V5Mn6Ga (C2/m), Ta substituting for V (site 2 of 3), 1 in 10 / r2SCAN (remark: doubtful) / D(E) averaged from about 0.4 eV below to about 0.4 eV above E_F 0.560 states/eV per atom / spin polarization P close to the Fermi level 4.69 % / total spin moment per cell 9.52 μB / maximum local spin moment 2.886 μB
RuRh3(100) surface (I4/mmm), t_film = 7.5 Å / WC (remark: doubtful: it includes the strain energy of another functional's geometry) / surface formation energy 2.94 J m-2
beta-cobalt sulfate, neutral Co-on-S antisite, pure-element reservoirs, 48-atom supercell / r2SCAN (remark: not the ground state) / defect formation energy 4.27 eV
HfTi4Mo3Si8 (Pmm2), Ga replacing Si (site 2 of 4), 1-in-16 replacement / r2SCAN+D3(BJ) (remark: doubtful: it includes the strain energy of another functional's geometry) / energy of substitution 0.04 eV